Simulation summary

| Compound | Symmetry | System | Method | D(E) averaged from about 0.2 eV below to about 0.2 eV above E$_F$ [states/eV per atom] |
|---|---|---|---|---|
| orthorhombic W$_3$NbC$_2$N$_2$ | Pmm2 | in the Ta$_3$NbC$_2$N$_2$ lattice | PBEsol+SOC | 0.290 |